First-principles data

[r²SCAN] La₂Cu₄ZnGa₃ in P-4m2: reflectivity (450 nm) = 50 %, reflectivity (550 nm) = 53 %, reflectivity (633 nm) = 61 %, reflectivity (650 nm) = 62 %